## CrRu₅ (Cmmm, #65)
DFT-PBEsol results
D_calc: 11.79 g/cm3
average nearest-neighbour interatomic distance: 2.631 Å
a: 3.740 Å
b lattice parameter: 11.23 Å
c-axis lattice parameter: 3.738 Å
average of the 12 shortest interatomic distances from the Ru site: 2.647 Å

## Cd₄ZnHgS₆ (P1, #1)
DFT-HSE06 results
D_calc: 5.107 g/cm3
average nearest-neighbour interatomic distance: 2.467 Å
a: 7.121 Å
b lattice parameter: 7.125 Å
c-axis lattice parameter: 7.124 Å
average of the 4 shortest interatomic distances from the S site: 2.521 Å

## MgPbSe2 (I-42d)
DFT-HSE06 results
D_calc: 4.972 g/cm3
average nearest-neighbour interatomic distance: 2.684 Å
a: 6.500 Å
c-axis lattice parameter: 12.31 Å
average of the 4 shortest interatomic distances from the Pb site: 2.967 Å

## BaCdPCl (R3m, #160)
DFT-r2SCAN results
D_calc: 4.356 g/cm3
average nearest-neighbour interatomic distance: 2.843 Å
a: 4.431 Å
c-axis lattice parameter: 21.26 Å
average of the 6 shortest interatomic distances from the Cd site: 3.148 Å

## AuSbS₂ (Pnma, #62)
HSE06+D3 results
D_calc: 6.913 g/cm3
average nearest-neighbour interatomic distance: 2.421 Å
a: 6.319 Å
b lattice parameter: 3.815 Å
c-axis lattice parameter: 15.26 Å
average of the 4 shortest interatomic distances from the Au site: 2.517 Å

## VMo2TaO8 (P3m1)
r2SCAN+rVV10 results
D_calc: 6.762 g/cm3
average nearest-neighbour interatomic distance: 2.023 Å
a: 2.835 Å
c-axis lattice parameter: 19.46 Å
average of the 3 shortest interatomic distances from the O site: 2.023 Å

## Hf₂V₇C₆ (P1, #1)
DFT-r2SCAN results
D_calc: 7.821 g/cm3
average nearest-neighbour interatomic distance: 2.023 Å
a: 5.215 Å
b lattice parameter: 5.215 Å
c-axis lattice parameter: 7.292 Å
average distance from the V site to its first coordination shell: 2.075 Å

## Mn₂B₃ (Cmcm, #63), opposite spins on successive (001) layers
DFT-PBEsol results
D_calc: 6.239 g/cm3
average nearest-neighbour interatomic distance: 1.889 Å

## Ce₂S₂Te (P3̄m1, #164)
DFT-PBEsol results
D_calc: 5.775 g/cm3
average nearest-neighbour interatomic distance: 2.850 Å
a: 4.568 Å
c-axis lattice parameter: 7.510 Å
average of the 4 shortest interatomic distances from the Ce site: 2.754 Å

## Pb₂SnTiO₆ (Fm3̄m, #225), +1.5% (001) biaxial strain
DFT-r2SCAN results
D_calc: 8.552 g/cm3
average nearest-neighbour interatomic distance: 2.149 Å
minimum distance from O to its nearest neighbors: 1.934 Å
longest O–X distance (X = first-shell neighbor): 2.078 Å
strain component in the direction normal to (001): -1.107 %

## Ga4Al3As7 (P1)
DFT-PBEsol results
D_calc: 4.559 g/cm3
average nearest-neighbour interatomic distance: 2.461 Å
a: 5.688 Å
b lattice parameter: 6.967 Å
c-axis lattice parameter: 8.993 Å

## CoPtPdNi₅ (P4/mmm, #123)
DFT-PBEsol results
D_calc: 11.68 g/cm3
average nearest-neighbour interatomic distance: 2.470 Å
a: 3.668 Å
c-axis lattice parameter: 6.908 Å
average of the 12 shortest interatomic distances from the Co site: 2.484 Å

## YSc₂Al₂N₅ (R3m, #160)
DFT-r2SCAN results
D_calc: 4.660 g/cm3
average nearest-neighbour interatomic distance: 2.188 Å
a: 3.126 Å
c-axis lattice parameter: 38.26 Å
average of the 6 shortest interatomic distances from the Al site: 2.131 Å

## SnTe₂ (I4/mcm, #140)
DFT-PBEsol results
D_calc: 6.795 g/cm3
average nearest-neighbour interatomic distance: 2.966 Å
a: 6.839 Å
c-axis lattice parameter: 7.814 Å
average of the 8 shortest interatomic distances from the Sn site: 3.269 Å

## MnCo₂Al (P4/mmm, #123)
DFT-r2SCAN results
D_calc: 7.290 g/cm3
average nearest-neighbour interatomic distance: 2.443 Å
a: 5.672 Å
c-axis lattice parameter: 5.658 Å

## TiNiCu2 (P21/m)
DFT-r2SCAN results
D_calc: 7.841 g/cm3
average nearest-neighbour interatomic distance: 2.461 Å
a: 5.101 Å
b lattice parameter: 3.769 Å
c-axis lattice parameter: 5.546 Å
β (conventional cell): 111.8 deg

## UCo₄Ga (F4̄3m, #216)
DFT-PBEsol results
D_calc: 11.88 g/cm3
average nearest-neighbour interatomic distance: 2.490 Å
a: 6.723 Å
average of the 16 shortest interatomic distances from the Ga site: 2.815 Å

## AgPAsN (C2, #5), C2-ordered, unlike-pair fraction 50%
DFT-r2SCAN results
D_calc: 5.573 g/cm3
average nearest-neighbour interatomic distance: 1.988 Å
a: 7.445 Å
b lattice parameter: 9.601 Å
c-axis lattice parameter: 8.343 Å
β (conventional cell): 114.5 deg

## Mn₆ZnGe (P6̄m2, #187)
DFT-r2SCAN results
D_calc: 6.642 g/cm3
average nearest-neighbour interatomic distance: 2.723 Å
a: 5.504 Å
c-axis lattice parameter: 4.456 Å
average of the 12 shortest interatomic distances from the Zn site: 2.741 Å

## Pd₆PTe₂ (I4mm, #107)
DFT-r2SCAN results
D_calc: 9.326 g/cm3
average nearest-neighbour interatomic distance: 2.629 Å
a: 4.079 Å
average of the 12 shortest interatomic distances from the P site: 2.765 Å

## CuGe₄Se₅ (Immm, #71)
DFT-r2SCAN results
D_calc: 6.008 g/cm3
average nearest-neighbour interatomic distance: 2.716 Å
a: 3.884 Å
b lattice parameter: 5.470 Å
c-axis lattice parameter: 19.49 Å
average of the 6 shortest interatomic distances from the Cu site: 2.695 Å

## Lu₃Ru₂Pt (P4/mmm, #123)
DFT-r2SCAN results
D_calc: 13.63 g/cm3
average nearest-neighbour interatomic distance: 2.875 Å
a: 3.369 Å
c-axis lattice parameter: 9.897 Å
average of the 14 shortest interatomic distances from the Lu site: 3.090 Å

## CoPS (P2₁/c, #14)
DFT-HSE06 results
D_calc: 5.085 g/cm3
average nearest-neighbour interatomic distance: 2.168 Å
a: 5.543 Å
b lattice parameter: 5.377 Å
c-axis lattice parameter: 5.513 Å
β (conventional cell): 104.2 deg
lab value: CoPS (pyrite-type derivative): density = 5.08 g/cm³ (298 K, tetragonal, X-ray density)

## ordered Zn₀.₂Cd₀.₈Se (I4̄, #82)
DFT-PBEsol results
D_calc: 5.607 g/cm3
average nearest-neighbour interatomic distance: 2.540 Å
a: 9.476 Å
c-axis lattice parameter: 6.002 Å
average of the 4 shortest interatomic distances from the Zn site: 2.450 Å